Computed values

Br10K3ORe2 in I422 by r²SCAN+rVV10 → single-crystal elastic constant C11 32.2 GPa, single-crystal elastic constant C12 11.5 GPa, single-crystal elastic constant C13 14.1 GPa, single-crystal elastic constant C33 38.2 GPa, single-crystal elastic constant C44 10.6 GPa, single-crystal elastic constant C66 10.6 GPa